Simulation summary

the gas-phase abstraction Cu(iPr-amd) + O → Cu(CH3CH(CH2)NC(CH3)NCH(CH3)CH3) + OH, iPr-amd: N,N'-diisopropylacetamidinate by transition-state theory with Eckart tunneling on ωB97M-V//ωB97X-D3(BJ) (remark: not checked against measurements; in ωB97M-V at 300 °C it's limited by collisions, so only an upper bound; overstated, as the saddle lies below the reactants; the pair may be trapped as a complex) → common logarithm of the high-pressure limiting rate coefficient in cm³ molecule⁻¹ s⁻¹ at 100 °C -9.2, common logarithm of the high-pressure limiting rate coefficient in cm³ molecule⁻¹ s⁻¹ at 200 °C -9.2, common logarithm of the high-pressure limiting rate coefficient in cm³ molecule⁻¹ s⁻¹ at 300 °C -9.1, common logarithm of the high-pressure limiting rate coefficient in cm³ molecule⁻¹ s⁻¹ at 400 °C -9.1
protonolysis reaction WBr5(g) + PH3(g) → W(PH2)Br4(g) + HBr(g) by transition-state theory with Eckart tunneling on PW6B95-D3(BJ)//ωB97X-D3(BJ) (remark: the same calculation in ωB97M-V missed its lab check on rates; strong spin-orbit coupling is left out) → common logarithm of the high-pressure limiting rate coefficient in cm³ molecule⁻¹ s⁻¹ at 100 °C -23.0, common logarithm of the high-pressure limiting rate coefficient in cm³ molecule⁻¹ s⁻¹ at 200 °C -21.1, common logarithm of the high-pressure limiting rate coefficient in cm³ molecule⁻¹ s⁻¹ at 300 °C -19.8, common logarithm of the high-pressure limiting rate coefficient in cm³ molecule⁻¹ s⁻¹ at 400 °C -18.9
the gas-phase reaction HN(CH3)2 + SiCl(OSiH3)3 → HCl + Si(OSiH3)3(N(CH3)2), second reactant: a molecular model of a chloride; surface modeled: silica by transition-state theory with Eckart tunneling on PW6B95-D3(BJ)//ωB97X-D3(BJ) (remark: not checked against measurements; overstated, as the saddle lies below the reactants) → common logarithm of the high-pressure limiting rate coefficient in cm³ molecule⁻¹ s⁻¹ at 100 °C -17.9, common logarithm of the high-pressure limiting rate coefficient in cm³ molecule⁻¹ s⁻¹ at 200 °C -17.6, common logarithm of the high-pressure limiting rate coefficient in cm³ molecule⁻¹ s⁻¹ at 300 °C -17.3, common logarithm of the high-pressure limiting rate coefficient in cm³ molecule⁻¹ s⁻¹ at 400 °C -17.0
protonolysis reaction SiCl4(g) + CH3SH(g) → SiCl3SCH3(g) + HCl(g) by transition-state theory with Eckart tunneling on ωB97M-V//ωB97X-D3(BJ) (remark: this method missed its lab check on rates) → common logarithm of the high-pressure limiting rate coefficient in cm³ molecule⁻¹ s⁻¹ at 100 °C -32.6, common logarithm of the high-pressure limiting rate coefficient in cm³ molecule⁻¹ s⁻¹ at 200 °C -28.7, common logarithm of the high-pressure limiting rate coefficient in cm³ molecule⁻¹ s⁻¹ at 300 °C -26.1, common logarithm of the high-pressure limiting rate coefficient in cm³ molecule⁻¹ s⁻¹ at 400 °C -24.2
the gas-phase protolysis NbCp(CO)4 + HCOOH → Nb(HCOO)(CO)4 + CpH by transition-state theory with Eckart tunneling on PW6B95-D3(BJ)//ωB97X-D3(BJ) (remark: the same calculation in ωB97M-V missed its lab check on rates) → common logarithm of the high-pressure limiting rate coefficient in cm³ molecule⁻¹ s⁻¹ at 100 °C -36.1, common logarithm of the high-pressure limiting rate coefficient in cm³ molecule⁻¹ s⁻¹ at 200 °C -31.7, common logarithm of the high-pressure limiting rate coefficient in cm³ molecule⁻¹ s⁻¹ at 300 °C -28.8, common logarithm of the high-pressure limiting rate coefficient in cm³ molecule⁻¹ s⁻¹ at 400 °C -26.7
ligand-exchange pathway from InF3 + SiCl4 to InClF2 + SiCl3F in the gas phase by transition-state theory with Eckart tunneling on PW6B95-D3(BJ)//ωB97X-D3(BJ) (remark: not checked against measurements; part of the path wasn't followed, so the barrier may be higher; overstated, as the saddle lies below the reactants) → common logarithm of the high-pressure limiting rate coefficient in cm³ molecule⁻¹ s⁻¹ at 100 °C -11.1, common logarithm of the high-pressure limiting rate coefficient in cm³ molecule⁻¹ s⁻¹ at 200 °C -11.8, common logarithm of the high-pressure limiting rate coefficient in cm³ molecule⁻¹ s⁻¹ at 300 °C -12.2, common logarithm of the high-pressure limiting rate coefficient in cm³ molecule⁻¹ s⁻¹ at 400 °C -12.5
gas-phase reaction Rh(Me-amd)(CO) + H2S → RhH(Me-amd)(SH)(CO), Me-amd: N,N'-dimethylacetamidinate by transition-state theory with Eckart tunneling on PBE0-D3(BJ)//ωB97X-D3(BJ) (remark: the same calculation in ωB97M-V missed its lab check on rates; in ωB97M-V at 300 °C it's limited by collisions, so only an upper bound; overstated, as the saddle lies below the reactants; may be far slower at low pressure) → common logarithm of the high-pressure limiting rate coefficient in cm³ molecule⁻¹ s⁻¹ at 100 °C -9.4, common logarithm of the high-pressure limiting rate coefficient in cm³ molecule⁻¹ s⁻¹ at 200 °C -9.3, common logarithm of the high-pressure limiting rate coefficient in cm³ molecule⁻¹ s⁻¹ at 300 °C -9.3, common logarithm of the high-pressure limiting rate coefficient in cm³ molecule⁻¹ s⁻¹ at 400 °C -9.3
protonolysis reaction Nb(CH3)3Cl2(g) + N2H4(g) → Nb(NH2NH)(CH3)3Cl(g) + HCl(g) by transition-state theory with Eckart tunneling on PBE0-D3(BJ)//ωB97X-D3(BJ) (remark: the same calculation in ωB97M-V missed its lab check on rates; a lower saddle may exist; a far lower saddle may exist; another path may be far faster) → common logarithm of the high-pressure limiting rate coefficient in cm³ molecule⁻¹ s⁻¹ at 100 °C -18.3, common logarithm of the high-pressure limiting rate coefficient in cm³ molecule⁻¹ s⁻¹ at 200 °C -17.5, common logarithm of the high-pressure limiting rate coefficient in cm³ molecule⁻¹ s⁻¹ at 300 °C -16.9, common logarithm of the high-pressure limiting rate coefficient in cm³ molecule⁻¹ s⁻¹ at 400 °C -16.5
gas-phase reaction Hf(CH3O)(MeCp)2(CH3) + HOSiH2OSiH2OH → Hf(OSiH2OSiH2OH)(CH3O)(MeCp)(CH3) + MeCpH, path: direct proton transfer from the second OH; second reactant: a molecular model of a pair of neighbouring silanols; surface modeled: silica; MeCpH: 1-methylcyclopentadiene by transition-state theory with Eckart tunneling on PW6B95-D3(BJ)//ωB97X-D3(BJ) (remark: not checked against measurements; part of the path wasn't followed, so the barrier may be higher) → common logarithm of the high-pressure limiting rate coefficient in cm³ molecule⁻¹ s⁻¹ at 100 °C -21.5, common logarithm of the high-pressure limiting rate coefficient in cm³ molecule⁻¹ s⁻¹ at 200 °C -20.7, common logarithm of the high-pressure limiting rate coefficient in cm³ molecule⁻¹ s⁻¹ at 300 °C -20.1, common logarithm of the high-pressure limiting rate coefficient in cm³ molecule⁻¹ s⁻¹ at 400 °C -19.7
gas-phase protolysis SiH(N(CH3)2)3 + HBr → SiHBr(N(CH3)2)2 + HN(CH3)2 by transition-state theory with Eckart tunneling on r²SCAN-D4//ωB97X-D3(BJ) (remark: the same calculation in ωB97M-V missed its lab check on rates; overstated, as the saddle lies below the reactants) → common logarithm of the high-pressure limiting rate coefficient in cm³ molecule⁻¹ s⁻¹ at 100 °C -11.6, common logarithm of the high-pressure limiting rate coefficient in cm³ molecule⁻¹ s⁻¹ at 200 °C -12.1, common logarithm of the high-pressure limiting rate coefficient in cm³ molecule⁻¹ s⁻¹ at 300 °C -12.4, common logarithm of the high-pressure limiting rate coefficient in cm³ molecule⁻¹ s⁻¹ at 400 °C -12.6
the gas-phase oxidative addition Ir(Me-amd)(CO) + H2O → IrH(Me-amd)(OH)(CO), Me-amd: N,N'-dimethylacetamidinate by transition-state theory with Eckart tunneling on ωB97M-V//ωB97X-D3(BJ) (remark: this method missed its lab check on rates; overstated, as the saddle lies below the reactants; may be far slower at low pressure) → common logarithm of the high-pressure limiting rate coefficient in cm³ molecule⁻¹ s⁻¹ at 100 °C -10.0, common logarithm of the high-pressure limiting rate coefficient in cm³ molecule⁻¹ s⁻¹ at 200 °C -10.8, common logarithm of the high-pressure limiting rate coefficient in cm³ molecule⁻¹ s⁻¹ at 300 °C -11.3, common logarithm of the high-pressure limiting rate coefficient in cm³ molecule⁻¹ s⁻¹ at 400 °C -11.6
ligand-exchange pathway from NbBr5 + SiCl4 to NbBr4Cl + SiBrCl3 in the gas phase by transition-state theory with Eckart tunneling on PW6B95-D3(BJ)//ωB97X-D3(BJ) (remark: not checked against measurements) → common logarithm of the high-pressure limiting rate coefficient in cm³ molecule⁻¹ s⁻¹ at 100 °C -27.5, common logarithm of the high-pressure limiting rate coefficient in cm³ molecule⁻¹ s⁻¹ at 200 °C -24.9, common logarithm of the high-pressure limiting rate coefficient in cm³ molecule⁻¹ s⁻¹ at 300 °C -23.2, common logarithm of the high-pressure limiting rate coefficient in cm³ molecule⁻¹ s⁻¹ at 400 °C -22.0
gas-phase insertion WH2Cp2 + SiF2 → WH(SiHF2)Cp2 by transition-state theory with Eckart tunneling on r²SCAN-D4//ωB97X-D3(BJ) (remark: the same calculation in ωB97M-V missed its lab check on rates; may be far slower at low pressure) → common logarithm of the high-pressure limiting rate coefficient in cm³ molecule⁻¹ s⁻¹ at 100 °C -24.1, common logarithm of the high-pressure limiting rate coefficient in cm³ molecule⁻¹ s⁻¹ at 200 °C -22.2, common logarithm of the high-pressure limiting rate coefficient in cm³ molecule⁻¹ s⁻¹ at 300 °C -20.9, common logarithm of the high-pressure limiting rate coefficient in cm³ molecule⁻¹ s⁻¹ at 400 °C -19.9
ligand-exchange pathway from HfH2(CH3O)2 + AlH3 to HfH3(CH3O) + AlH2(CH3O) in the gas phase by transition-state theory with Eckart tunneling on PBE0-D3(BJ)//ωB97X-D3(BJ) (remark: not checked against measurements; in ωB97M-V at 300 °C it's limited by the products' separation, so only an upper bound; overstated, as the saddle lies below the reactants; the pair may be trapped as a complex) → common logarithm of the high-pressure limiting rate coefficient in cm³ molecule⁻¹ s⁻¹ at 100 °C -19.1, common logarithm of the high-pressure limiting rate coefficient in cm³ molecule⁻¹ s⁻¹ at 200 °C -16.9, common logarithm of the high-pressure limiting rate coefficient in cm³ molecule⁻¹ s⁻¹ at 300 °C -15.4, common logarithm of the high-pressure limiting rate coefficient in cm³ molecule⁻¹ s⁻¹ at 400 °C -14.4
ligand-exchange pathway from Sn(CH3)4 + SiCl(CH3)3 to Sn(CH3)3Cl + Si(CH3)4 in the gas phase by transition-state theory with Eckart tunneling on r²SCAN-D4//ωB97X-D3(BJ) (remark: not checked against measurements) → common logarithm of the high-pressure limiting rate coefficient in cm³ molecule⁻¹ s⁻¹ at 100 °C -42.6, common logarithm of the high-pressure limiting rate coefficient in cm³ molecule⁻¹ s⁻¹ at 200 °C -36.7, common logarithm of the high-pressure limiting rate coefficient in cm³ molecule⁻¹ s⁻¹ at 300 °C -32.9, common logarithm of the high-pressure limiting rate coefficient in cm³ molecule⁻¹ s⁻¹ at 400 °C -30.2
abstraction reaction SiCl(CH3)3 + NH2 → SiCl(CH2)(CH3)2 + NH3 in the gas phase by transition-state theory with Eckart tunneling on r²SCAN-D4//ωB97X-D3(BJ) → common logarithm of the high-pressure limiting rate coefficient in cm³ molecule⁻¹ s⁻¹ at 100 °C -14.2, common logarithm of the high-pressure limiting rate coefficient in cm³ molecule⁻¹ s⁻¹ at 200 °C -14.0, common logarithm of the high-pressure limiting rate coefficient in cm³ molecule⁻¹ s⁻¹ at 300 °C -13.8, common logarithm of the high-pressure limiting rate coefficient in cm³ molecule⁻¹ s⁻¹ at 400 °C -13.7
gas-phase oxidative addition Ru(C2H5)Cp(CO) + PH3 → RuH(C2H5)(PH2)Cp(CO) by transition-state theory with Eckart tunneling on r²SCAN-D4//ωB97X-D3(BJ) (remark: the same calculation in ωB97M-V missed its lab check on rates; overstated, as the saddle lies below the reactants; may be far slower at low pressure) → common logarithm of the high-pressure limiting rate coefficient in cm³ molecule⁻¹ s⁻¹ at 100 °C -13.4, common logarithm of the high-pressure limiting rate coefficient in cm³ molecule⁻¹ s⁻¹ at 200 °C -13.4, common logarithm of the high-pressure limiting rate coefficient in cm³ molecule⁻¹ s⁻¹ at 300 °C -13.4, common logarithm of the high-pressure limiting rate coefficient in cm³ molecule⁻¹ s⁻¹ at 400 °C -13.3
gas-phase insertion Si(CH3)3(N(CH3)2) + SiHCl → CH3N(CH3)Si(CH3)2SiHClCH3 by transition-state theory with Eckart tunneling on ωB97M-V//ωB97X-D3(BJ) (remark: this method missed its lab check on rates; may be far slower at low pressure) → common logarithm of the high-pressure limiting rate coefficient in cm³ molecule⁻¹ s⁻¹ at 100 °C -24.0, common logarithm of the high-pressure limiting rate coefficient in cm³ molecule⁻¹ s⁻¹ at 200 °C -22.3, common logarithm of the high-pressure limiting rate coefficient in cm³ molecule⁻¹ s⁻¹ at 300 °C -21.1, common logarithm of the high-pressure limiting rate coefficient in cm³ molecule⁻¹ s⁻¹ at 400 °C -20.3
gas-phase reaction Hf(N(CH3)2)3Cp + SiH(NH2)3 → HfH(N(CH3)2)3 + Si(NH2)3(cyclo[CHCHCHCHCH]), second reactant: a molecular model of a hydride on nitride; surface modeled: silicon nitride by transition-state theory with Eckart tunneling on ωB97M-V//ωB97X-D3(BJ) (remark: not checked against measurements; another of the model's groups binds in the highest saddle, which may lie too low) → common logarithm of the high-pressure limiting rate coefficient in cm³ molecule⁻¹ s⁻¹ at 100 °C -35.4, common logarithm of the high-pressure limiting rate coefficient in cm³ molecule⁻¹ s⁻¹ at 200 °C -31.6, common logarithm of the high-pressure limiting rate coefficient in cm³ molecule⁻¹ s⁻¹ at 300 °C -29.0, common logarithm of the high-pressure limiting rate coefficient in cm³ molecule⁻¹ s⁻¹ at 400 °C -27.2
gas-phase protolysis Pt(CH3)(cod)Cl + HCl → Pt(cod)Cl2 + CH4, cod: 1,5-cyclooctadiene by transition-state theory with Eckart tunneling on PW6B95-D3(BJ)//ωB97X-D3(BJ) (remark: the same calculation in ωB97M-V missed its lab check on rates) → common logarithm of the high-pressure limiting rate coefficient in cm³ molecule⁻¹ s⁻¹ at 100 °C -25.3, common logarithm of the high-pressure limiting rate coefficient in cm³ molecule⁻¹ s⁻¹ at 200 °C -22.9, common logarithm of the high-pressure limiting rate coefficient in cm³ molecule⁻¹ s⁻¹ at 300 °C -21.3, common logarithm of the high-pressure limiting rate coefficient in cm³ molecule⁻¹ s⁻¹ at 400 °C -20.2
gas-phase protolysis Nb(N(CH3)2)5 + CH3OH → Nb(N(CH3)2)4(CH3O) + HN(CH3)2 by transition-state theory with Eckart tunneling on ωB97M-V//ωB97X-D3(BJ) (remark: this method missed its lab check on rates; overstated, as the saddle lies below the reactants) → common logarithm of the high-pressure limiting rate coefficient in cm³ molecule⁻¹ s⁻¹ at 100 °C -14.6, common logarithm of the high-pressure limiting rate coefficient in cm³ molecule⁻¹ s⁻¹ at 200 °C -14.8, common logarithm of the high-pressure limiting rate coefficient in cm³ molecule⁻¹ s⁻¹ at 300 °C -14.9, common logarithm of the high-pressure limiting rate coefficient in cm³ molecule⁻¹ s⁻¹ at 400 °C -14.9
protonolysis reaction TaI5(g) + PH3(g) → Ta(PH2)I4(g) + HI(g) by transition-state theory with Eckart tunneling on CCSD(T)//ωB97X-D3(BJ) (remark: the same calculation in ωB97M-V missed its lab check on rates; its basis overbinds saddles with such heavy atoms, so the barrier is probably too low) → common logarithm of the high-pressure limiting rate coefficient in cm³ molecule⁻¹ s⁻¹ at 100 °C -23.1, common logarithm of the high-pressure limiting rate coefficient in cm³ molecule⁻¹ s⁻¹ at 200 °C -21.1, common logarithm of the high-pressure limiting rate coefficient in cm³ molecule⁻¹ s⁻¹ at 300 °C -19.7, common logarithm of the high-pressure limiting rate coefficient in cm³ molecule⁻¹ s⁻¹ at 400 °C -18.7
the gas-phase ligand exchange WH2Cp2 + AlI3 → WHCp2I + AlHI2 by transition-state theory with Eckart tunneling on PBE0-D3(BJ)//ωB97X-D3(BJ) (remark: not checked against measurements; the pair may be trapped as a complex) → common logarithm of the high-pressure limiting rate coefficient in cm³ molecule⁻¹ s⁻¹ at 100 °C -19.5, common logarithm of the high-pressure limiting rate coefficient in cm³ molecule⁻¹ s⁻¹ at 200 °C -18.8, common logarithm of the high-pressure limiting rate coefficient in cm³ molecule⁻¹ s⁻¹ at 300 °C -18.4, common logarithm of the high-pressure limiting rate coefficient in cm³ molecule⁻¹ s⁻¹ at 400 °C -18.0
reaction WOF4(g) + SiH3N(CH3)2(g) → WO(N(CH3)2)F3(g) + SiH3F(g) by transition-state theory with Eckart tunneling on PW6B95-D3(BJ)//ωB97X-D3(BJ) (ωB97X-V for some structures) (remark: not checked against measurements; overstated, as the saddle lies below the reactants) → common logarithm of the high-pressure limiting rate coefficient in cm³ molecule⁻¹ s⁻¹ at 100 °C -12.9, common logarithm of the high-pressure limiting rate coefficient in cm³ molecule⁻¹ s⁻¹ at 200 °C -13.5, common logarithm of the high-pressure limiting rate coefficient in cm³ molecule⁻¹ s⁻¹ at 300 °C -13.9, common logarithm of the high-pressure limiting rate coefficient in cm³ molecule⁻¹ s⁻¹ at 400 °C -14.1
protonolysis reaction Sn(CH3O)3(CH3)(g) + CH3OH(g) → Sn(CH3O)4(g) + CH4(g) by transition-state theory with Eckart tunneling on PBE0-D3(BJ)//ωB97X-D3(BJ) (remark: the same calculation in ωB97M-V missed its lab check on rates) → common logarithm of the high-pressure limiting rate coefficient in cm³ molecule⁻¹ s⁻¹ at 100 °C -30.3, common logarithm of the high-pressure limiting rate coefficient in cm³ molecule⁻¹ s⁻¹ at 200 °C -27.1, common logarithm of the high-pressure limiting rate coefficient in cm³ molecule⁻¹ s⁻¹ at 300 °C -24.9, common logarithm of the high-pressure limiting rate coefficient in cm³ molecule⁻¹ s⁻¹ at 400 °C -23.3
protonolysis reaction SiH3CH3(g) + H2(g) → SiH4(g) + CH4(g) by transition-state theory with Eckart tunneling on PW6B95-D3(BJ)//ωB97X-D3(BJ) (remark: the same calculation in ωB97M-V missed its lab check on rates) → common logarithm of the high-pressure limiting rate coefficient in cm³ molecule⁻¹ s⁻¹ at 100 °C -52.7, common logarithm of the high-pressure limiting rate coefficient in cm³ molecule⁻¹ s⁻¹ at 200 °C -44.5, common logarithm of the high-pressure limiting rate coefficient in cm³ molecule⁻¹ s⁻¹ at 300 °C -38.8, common logarithm of the high-pressure limiting rate coefficient in cm³ molecule⁻¹ s⁻¹ at 400 °C -34.8
protonolysis reaction RuOF3I(g) + HI(g) → RuOF2I2(g) + HF(g) by transition-state theory with Eckart tunneling on PBE0-D3(BJ)//ωB97X-D3(BJ) (remark: the same calculation in ωB97M-V missed its lab check on rates) → common logarithm of the high-pressure limiting rate coefficient in cm³ molecule⁻¹ s⁻¹ at 100 °C -17.7, common logarithm of the high-pressure limiting rate coefficient in cm³ molecule⁻¹ s⁻¹ at 200 °C -16.9, common logarithm of the high-pressure limiting rate coefficient in cm³ molecule⁻¹ s⁻¹ at 300 °C -16.3, common logarithm of the high-pressure limiting rate coefficient in cm³ molecule⁻¹ s⁻¹ at 400 °C -15.9
the gas-phase protolysis HfCl3F + HF → HfCl2F2 + HCl by transition-state theory with Eckart tunneling on r²SCAN-D4//ωB97X-D3(BJ) (remark: the same calculation in ωB97M-V missed its lab check on rates) → common logarithm of the high-pressure limiting rate coefficient in cm³ molecule⁻¹ s⁻¹ at 100 °C -10.7, common logarithm of the high-pressure limiting rate coefficient in cm³ molecule⁻¹ s⁻¹ at 200 °C -11.1, common logarithm of the high-pressure limiting rate coefficient in cm³ molecule⁻¹ s⁻¹ at 300 °C -11.4, common logarithm of the high-pressure limiting rate coefficient in cm³ molecule⁻¹ s⁻¹ at 400 °C -11.6
the gas-phase abstraction YCl3 + SiCl3 → YCl2 + SiCl4 by transition-state theory with Eckart tunneling on ωB97M-V//ωB97X-D3(BJ) (remark: not checked against measurements; in ωB97M-V at 300 °C it's limited by the products' separation, so only an upper bound; overstated, as the saddle lies below the reactants) → common logarithm of the high-pressure limiting rate coefficient in cm³ molecule⁻¹ s⁻¹ at 100 °C -17.9, common logarithm of the high-pressure limiting rate coefficient in cm³ molecule⁻¹ s⁻¹ at 200 °C -16.3, common logarithm of the high-pressure limiting rate coefficient in cm³ molecule⁻¹ s⁻¹ at 300 °C -15.2, common logarithm of the high-pressure limiting rate coefficient in cm³ molecule⁻¹ s⁻¹ at 400 °C -14.4
the gas-phase protolysis TaBr2I3 + HI → TaBrI4 + HBr by transition-state theory with Eckart tunneling on r²SCAN-D4//ωB97X-D3(BJ) (remark: the same calculation in ωB97M-V missed its lab check on rates) → common logarithm of the high-pressure limiting rate coefficient in cm³ molecule⁻¹ s⁻¹ at 100 °C -17.0, common logarithm of the high-pressure limiting rate coefficient in cm³ molecule⁻¹ s⁻¹ at 200 °C -16.3, common logarithm of the high-pressure limiting rate coefficient in cm³ molecule⁻¹ s⁻¹ at 300 °C -15.8, common logarithm of the high-pressure limiting rate coefficient in cm³ molecule⁻¹ s⁻¹ at 400 °C -15.4
Pt(CH2CHCH2)2 + H2O → PtH(CH2CHCH2)2(OH) (gas phase, oxidative addition) by transition-state theory with Eckart tunneling on PBE0-D3(BJ)//ωB97X-D3(BJ) (remark: the same calculation in ωB97M-V missed its lab check on rates; part of the path wasn't followed, so the barrier may be higher; may be far slower at low pressure) → common logarithm of the high-pressure limiting rate coefficient in cm³ molecule⁻¹ s⁻¹ at 100 °C -39.6, common logarithm of the high-pressure limiting rate coefficient in cm³ molecule⁻¹ s⁻¹ at 200 °C -33.9, common logarithm of the high-pressure limiting rate coefficient in cm³ molecule⁻¹ s⁻¹ at 300 °C -30.1, common logarithm of the high-pressure limiting rate coefficient in cm³ molecule⁻¹ s⁻¹ at 400 °C -27.5
the gas-phase protolysis Sn(CH3)2F2 + HF → Sn(CH3)F3 + CH4 by transition-state theory with Eckart tunneling on r²SCAN-D4//ωB97X-D3(BJ) (remark: the same calculation in ωB97M-V missed its lab check on rates) → common logarithm of the high-pressure limiting rate coefficient in cm³ molecule⁻¹ s⁻¹ at 100 °C -23.3, common logarithm of the high-pressure limiting rate coefficient in cm³ molecule⁻¹ s⁻¹ at 200 °C -21.1, common logarithm of the high-pressure limiting rate coefficient in cm³ molecule⁻¹ s⁻¹ at 300 °C -19.7, common logarithm of the high-pressure limiting rate coefficient in cm³ molecule⁻¹ s⁻¹ at 400 °C -18.7